Calculated properties

- orthorhombic Pd6CuAl2(100) slab (Fmmm, no. 69), 6.0 Å thick film: BLYP (remark: doubtful) electronic DOS in a window of about ±0.2 eV centered on the Fermi energy 0.358 states/eV per atom
- hexagonal ScZrSnC(11-20) slab (P6_3mc, no. 186), 5.0 Å thick film: r2SCAN electronic DOS in a window of about ±0.2 eV centered on the Fermi energy 0.703 states/eV per atom
- hexagonal TaMo2C(11-20) slab (P6_3/mmc, no. 194), 4.5 Å thick film: HSE06 electronic DOS in a window of about ±0.2 eV centered on the Fermi energy 0.757 states/eV per atom
- tetragonal TiNb7(100) slab (I4/mmm, no. 139), 9.2 Å thick film: AM05 electronic DOS in a window of about ±0.2 eV centered on the Fermi energy 1.490 states/eV per atom
- orthorhombic TiTa2Mo(010) slab (Immm, no. 71), 6.9 Å thick film: r2SCAN+SOC electronic DOS in a window of about ±0.2 eV centered on the Fermi energy 1.148 states/eV per atom
- Ag3CuAl2, (110) film, about 9 Å thick (on the ordered crystal's own axes): HSE06 (remark: doubtful) electronic DOS in a window of about ±0.2 eV centered on the Fermi energy 0.242 states/eV per atom
- monoclinic SnMoSe4 (Cm, no. 8), free-standing 2D crystal, N = 4 layers: LDA electronic DOS in a window of about ±0.2 eV centered on the Fermi energy 0.453 states/eV per atom
- cubic VAl12(001) slab (Im-3, no. 204), 11.3 Å thick film: LDA electronic DOS in a window of about ±0.2 eV centered on the Fermi energy 0.500 states/eV per atom